Computed values

| Crystal | Symmetry | Case | Theory | Remark | Result |
|---|---|---|---|---|---|
| Os | P6₃/mmc | unsupported nanowire of diameter 1 nm with its axis along [0001], made, 24 atoms per period | DFT (r2SCAN) | not checked against measurements; magnetic here, unlike the bulk, perhaps spuriously | per-atom excess energy E_exc vs. bulk (0 K) 1.476 eV atom⁻¹; surface excess energy based on nominal area at 0 K 4.20 J m-2 |
| CuAl₂ | I4/mcm | freestanding 0.8-nm-thick (100)-oriented thin film, 8 atomic layers, symmetric Al termination, as-cut d_12 = 1.09 Å to the subsurface Al layer | DFT (r2SCAN) | not checked against measurements | formation energy per atom relative to the bulk compound at 0 K (chemical potential of excess atoms taken from aluminum metal) 0.272 eV atom⁻¹; nominal-area surface energy γ (0 K, excess atoms at the chemical potential of bulk Al metal) 1.21 J m-2 |
| Ag | Fm3̄m | unsupported nanowire of diameter 0.77 nm with its axis along [111], made, 19 atoms per period | RPBE on rescaled r²SCAN geometries | not checked against measurements | per-atom excess energy E_exc vs. bulk (0 K) 0.418 eV atom⁻¹; surface excess energy based on nominal area at 0 K 0.71 J m-2 |
| Rh | Fm3̄m | unsupported nanowire of diameter 0.63 nm with its axis along [110], made, 6 atoms per period | RPBE on rescaled r²SCAN geometries | not checked against measurements | per-atom excess energy E_exc vs. bulk (0 K) 1.190 eV atom⁻¹; surface excess energy based on nominal area at 0 K 2.11 J m-2 |